Computed values

Calculations on the reaction Ru(acac)3(g) + 4 Al(CH3CH(CH2)CH3)3(g) → RuAl(s) + 3 Al(CH3CH(CH2)CH3)2(acac)(g) + 6 CH3C(CH2)CH3(g) + 3 H2(g) (acac: acetylacetonate) with RPBE//rev-vdW-DF2 (remark: this method missed its lab check, putting depositions too far uphill) yield an electronic reaction energy of -5.02 eV, a reaction free energy with each gas at 1 bar (200 °C) of -10.60 eV, a reaction free energy with each gas at 1 bar (300 °C) of -11.59 eV and a reaction free energy with each gas at 1 bar (400 °C) of -12.59 eV.